TiSHCl (R3m), +1.6% biaxial strain parallel to (0001), zero out-of-plane strain; TM; directionally averaged hole effective mass (harmonic mean): 1.111 mₑ
Ag₂Al₂STe₃ (P1), ordering with P1 symmetry, 42% of pairs unlike; GGA-PBEsol; directionally averaged hole effective mass (harmonic mean): 0.295 mₑ; energy relative to the ordered C2 structure: 7.503 meV per atom
CSe2 (Cmce), at 3 GPa; PBEsol+D3; directionally averaged hole effective mass (harmonic mean): 0.426 mₑ
C (C2/m); vdW-DF2; directionally averaged hole effective mass (harmonic mean): 0.562 mₑ [lab value: C (diamond, Fd-3m): hole mass = 1.1 m_e (300 K)]
C₅H₈O₃S₂ (P2₁/c), P = 2 GPa; rVV10 (remark: doubtful: two programs disagree under rVV10); directionally averaged hole effective mass (harmonic mean): 3.642 mₑ
LiPbBr3 (Pm-3m); GGA-PBEsol; directionally averaged hole effective mass (harmonic mean): 0.125 mₑ; G_VRH: 6.59 GPa; Young's modulus (Voigt–Reuss–Hill average): 17.92 GPa; single-crystal elastic constant C11: 52.79 GPa; single-crystal elastic constant C12: 5.57 GPa
MgTe (F-43m), at 3 GPa; BLYP; directionally averaged hole effective mass (harmonic mean): 0.437 mₑ
HfPtS₃Te (P3m1), under uniaxial strain of +4.5% in the [0001] direction, other dimensions fixed; rev-vdW-DF2 (remark: doubtful: the gap is so narrow that the bands may be inverted); directionally averaged hole effective mass (harmonic mean): 2.415 mₑ